Calculated properties

formula	space group	theory	result
Ac(CN2)Cl	P21/m	r²SCAN	actinium electric field gradient (Vzz) -26.7 ×10²¹ V/m²; Ac-site field-gradient asymmetry parameter 0.13; carbon electric field gradient (Vzz) -4.10 ×10²¹ V/m²; C-site field-gradient asymmetry parameter 0.15; chlorine electric field gradient (Vzz) -2.00 ×10²¹ V/m²; Cl-site field-gradient asymmetry parameter 0.84
Ta-Nb-Mo compound Ta2Nb3Mo4	P-3m1	r²SCAN	tantalum electric field gradient (Vzz) 2.00 ×10²¹ V/m²; Ta-site field-gradient asymmetry parameter 0.00; size of the Ta NMR quadrupolar coupling CQ 154 MHz; maximum tantalum nuclear quadrupole resonance (NQR) frequency 32.9 MHz